First-principles data

## amorphous SiO2 with 4.1 OH per nm², tetrakis(dimethylamido)hafnium adsorbed on a full inhibitor layer of acetic acid (bound by AcOH + OH* → C2H3O2* + H2O; 3.4 per nm²), less one molecule per cell,, 1.45 nm² cell
ωB97M-V//r²SCAN+rVV10 results
remark: not checked against measurements; one patch of a glass that a learned potential made; the slab has a lower form
adsorption energy of the intact molecule, negative when bound: -1.08 eV